First-principles data

Ge2TeSe [Pm] was studied in GGA-PBEsol (remark: doubtful: it includes the strain energy of another functional's geometry), where its alloy formation enthalpy from the R3m parent compounds GeTe and GeSe equals 21.10 meV atom⁻¹.